Calculated properties

| compound | system | method | remark | W(attacked)–O(leaving) distance [Å] | internuclear distance r between the attacked tungsten and the sulfur of the attacking molecule [Å] | distance between the attacking molecule's sulfur and the transferring hydrogen [Å] | distance between the leaving-group oxygen and the transferring hydrogen [Å] |
|---|---|---|---|---|---|---|---|
| amorphous WO3 | reaction W-O + H2S → W-SH + H-O of one molecule with one W-O bond, at one 2.02 Å bond picked as typical, with the attacked W bonded to 5 O, and the leaving O to 2 W at an angle of 170° to the bond, with the molecule beside it, before it reacts | r2SCAN+rVV10 | a learned potential made the glass; other bonds change too; its cells are open ones, with large voids | 2.12 | 2.92 | 1.35 | 3.32 |